1. tetragonal NbAl3 (niobium trialuminide) (I4/mmm), Ag impurity, chemical potentials bounded by the elemental phases or spontaneous vacancy formation, competing compounds not considered: RPBE on r2SCAN geometries (remark: the same calculation in r2SCAN missed its lab check) equilibrium Ea for Al-vacancy-assisted diffusion from the ground-state site, Nb-rich 3.00 eV, activation energy for Al-vacancy-mediated diffusion at equilibrium under Al-rich conditions, referenced to the most stable site 3.83 eV
2. cubic RhAl (rhodium aluminide) (Pm-3m), In impurity, chemical potentials bounded by the elemental phases or spontaneous vacancy formation, competing compounds not considered: optB86b-vdW on r2SCAN geometries (remark: the same calculation in r2SCAN missed its lab check) equilibrium Ea for Al-vacancy-assisted diffusion from the ground-state site, Rh-rich 1.87 eV, activation energy for Al-vacancy-mediated diffusion at equilibrium under Al-rich conditions, referenced to the most stable site 3.60 eV
3. PtAl2 (Fm-3m), dissolved Zr, rich limits set by the pure elements or spontaneous vacancies, ignoring other compounds: optB86b-vdW on r2SCAN geometries (remark: the same calculation in r2SCAN missed its lab check) equilibrium Ea for Al-vacancy-assisted diffusion from the ground-state site, Pt-rich 1.77 eV, activation energy for Al-vacancy-mediated diffusion at equilibrium under Al-rich conditions, referenced to the most stable site 3.10 eV